Calculated properties

Compound & Symmetry & Case & Functional & Remark & Energy relative to the ferromagnetically initialized state [meV per Fe atom] \\
\hline
Fe$_2$Pd$_6$Au & Fmmm & no spin & r²SCAN-L & doubtful: it includes the strain energy of another functional's geometry & 1408 \\
Fe3Au8 & C2/m & no spin & r²SCAN+rVV10 & - & 1935 \\
LaFe3Ge2 & P63/mmc & no spin & LDA & doubtful: it includes the strain energy of another functional's geometry & 64.01 \\
Y$_2$FeC$_2$ & C2/m & spins alternating (100) planes & TM & doubtful: it includes the strain energy of another functional's geometry & -3.40 \\
PtPd$_3$Fe$_4$ & I4/mmm & spins alternating (001) planes & r2SCAN & doubtful: it includes the strain energy of another functional's geometry & 76.25 \\
FeGa2S4 & P-3m1 & spins alternating (0001) planes & LDA & doubtful: it includes the strain energy of another functional's geometry & -8.71 \\
Ta$_2$WFe & P4/mmm & no spin & RPA@PBEsol & doubtful: it includes the strain energy of another functional's geometry & 93.24 \\
Fe$_2$InSi & P4/mmm & no spin & HISS & doubtful: it includes the strain energy of another functional's geometry & 649.9 \\